Simulation summary

compound	symmetry	method	result
LiCoSe₂	P3̄m1	r²SCAN	dNN(Co–Se) 2.41 Å; dNN(Li–Se) 2.71 Å
Mg₂ZnGa₃	Cm	r²SCAN	nearest-neighbour Ga–Ga distance 2.51 Å; dNN(Zn–Ga) 2.57 Å; dNN(Mg–Ga) 2.70 Å
Sr3RhRu2O9	P-3m1	r²SCAN	dNN(Ru–O) 1.94 Å; dNN(Rh–O) 2.00 Å; dNN(Sr–O) 2.77 Å
CsGaUBr₆	P3̄1c	r2SCAN+U	dNN(U–Br) 2.80 Å; dNN(Ga–Br) 3.09 Å; dNN(Cs–Br) 3.65 Å
Zr2NbAl	Cmcm	r²SCAN	dNN(Zr–Al) 2.88 Å; dNN(Zr–Nb) 2.95 Å
Ti₅InGa₂	I4/mcm	r²SCAN	dNN(Ti–Ga) 2.63 Å; dNN(Ti–In) 2.85 Å
Cs4La3PuTe8	R-3m	r2SCAN+rVV10	dNN(Pu–Te) 3.19 Å; dNN(La–Te) 3.24 Å; dNN(Cs–Te) 3.80 Å
C₇H₁₃EuN₂O₁₂	P1̄	r2SCAN+rVV10	dNN(H–O) 0.96 Å; dNN(H–C) 1.08 Å; dNN(C–O) 1.24 Å; dNN(N–C) 1.32 Å; dNN(Eu–O) 2.40 Å
ZrTaCo₂	Amm2	r²SCAN	dNN(Ta–Co) 2.58 Å; dNN(Zr–Co) 2.59 Å
Ca₃Ir₃Zn	Cmcm	r²SCAN	nearest-neighbour Ir–Ir distance 2.46 Å; dNN(Ir–Zn) 2.56 Å; dNN(Ca–Ir) 2.96 Å
YNi2Ga3	P6/mmm	r²SCAN	dNN(Ni–Ga) 2.46 Å; dNN(Y–Ni) 2.83 Å
C₃₄H₃₅N₃O₂	P1	r2SCAN+rVV10	dNN(H–N) 1.01 Å; dNN(C–H) 1.08 Å; dNN(C–O) 1.22 Å; dNN(C–N) 1.34 Å; nearest-neighbour C–C distance 1.37 Å
FrTlF₂	C2/m	r²SCAN	dNN(Tl–F) 2.33 Å; dNN(Fr–F) 2.97 Å
Y₂Zr	I4/mmm	r²SCAN	dNN(Y–Zr) 3.36 Å
C₁₁H₁₃NO	P2₁	r2SCAN+rVV10	dNN(C–H) 1.08 Å; dNN(C–O) 1.23 Å; dNN(C–N) 1.36 Å; nearest-neighbour C–C distance 1.39 Å
Ag₂HfTi₂S₆	P3̄1m	r²SCAN	dNN(Ti–S) 2.50 Å; dNN(Hf–S) 2.52 Å; dNN(Ag–S) 2.73 Å